First-principles data

Crystal & Symmetry & Method & Result \\
\hline
monoclinic Rb2Zn2OS2 & C2/m, No. 12 & r²SCAN & electron density of states mass 0.29 m_e; effective density of conduction states at 300 K 3.9e+18 per cm³; distance to the next conduction band 1.09 eV; hole mass 1.3 m_e; hole density of states mass 2.2 m_e; effective density of valence states at 300 K 8.1e+19 per cm³ \\
monoclinic Ni2P3O10 & P21/m, No. 11 & r²SCAN+U & electron density of states mass 11 m_e; effective density of conduction states at 300 K 9.3e+20 per cm³; distance to the next conduction band of its spin 0.00 eV; hole mass 8.4 m_e; hole density of states mass 10 m_e; effective density of valence states at 300 K 7.9e+20 per cm³ \\
AgGa2Te3I & Cm & r²SCAN+rVV10 & electron density of states mass 0.69 m_e; effective density of conduction states at 300 K 1.4e+19 per cm³; distance to the next conduction band 0.24 eV; hole mass 0.56 m_e; hole density of states mass 1.9 m_e; effective density of valence states at 300 K 6.3e+19 per cm³ \\
tetragonal Ca4AsPO & I4mm, No. 107 & r²SCAN & electron density of states mass 0.39 m_e; effective density of conduction states at 300 K 6.1e+18 per cm³; distance to the next conduction band 0.64 eV; hole mass 0.85 m_e; hole density of states mass 1.4 m_e; effective density of valence states at 300 K 4.1e+19 per cm³ \\
monoclinic ErCu(TeO3)2Br & P21/c, No. 14 & r²SCAN & electron density of states mass 18 m_e; effective density of conduction states at 300 K 2e+21 per cm³; distance to the next conduction band of its spin 0.00 eV; hole mass 7.0 m_e; hole density of states mass 9.1 m_e; effective density of valence states at 300 K 6.9e+20 per cm³ \\
monoclinic Nb2O2(Se2O5)(SeO3)2 & Pc, No. 7 & r²SCAN & electron density of states mass 2.3 m_e; effective density of conduction states at 300 K 8.8e+19 per cm³; distance to the next conduction band 0.08 eV; hole mass 3.1 m_e; hole density of states mass 4.1 m_e; effective density of valence states at 300 K 2.1e+20 per cm³ \\
rhombohedral C12H18S6 & R-3, No. 148 & r²SCAN+rVV10 & electron density of states mass 12 m_e; effective density of conduction states at 300 K 9.9e+20 per cm³; distance to the next conduction band 0.00 eV; hole mass 6.5 m_e; hole density of states mass 12 m_e; effective density of valence states at 300 K 1.1e+21 per cm³ \\
cubic radium cadmium tungsten oxide (Ra2CdWO6) & Fm-3m, No. 225 & r²SCAN & electron density of states mass 3.8 m_e; effective density of conduction states at 300 K 1.8e+20 per cm³; distance to the next conduction band 0.56 eV; hole mass 1.0 m_e; hole density of states mass 8.7 m_e; effective density of valence states at 300 K 6.4e+20 per cm³ \\
trigonal potassium calcium mercury fluoride (K3Ca2HgF9) & P-3m1, No. 164 & r²SCAN & electron density of states mass 0.98 m_e; effective density of conduction states at 300 K 2.4e+19 per cm³; distance to the next conduction band 2.68 eV; hole mass 13 m_e; hole density of states mass 23 m_e; effective density of valence states at 300 K 2.8e+21 per cm³ \\
monoclinic K2C6O4Br2·2H2O & P21/c, No. 14 & r²SCAN+rVV10 & electron density of states mass 16 m_e; effective density of conduction states at 300 K 1.5e+21 per cm³; distance to the next conduction band 0.00 eV; hole mass 3.5 m_e; hole density of states mass 9.5 m_e; effective density of valence states at 300 K 7.4e+20 per cm³ \\
C18H16CoN14O2 & P-1 & r²SCAN+rVV10 & electron density of states mass 11 m_e; effective density of conduction states at 300 K 9.4e+20 per cm³; distance to the next conduction band of its spin 0.40 eV; distance to the conduction bottom of the other spin 0.44 eV; hole mass 38 m_e; hole density of states mass 9.1 m_e \\
monoclinic C11H15N5O6 & P21, No. 4 & r²SCAN+rVV10 & electron density of states mass 7.4 m_e; effective density of conduction states at 300 K 5.1e+20 per cm³; distance to the next conduction band 0.00 eV; hole mass 10 m_e; hole density of states mass 6.5 m_e; effective density of valence states at 300 K 4.2e+20 per cm³ \\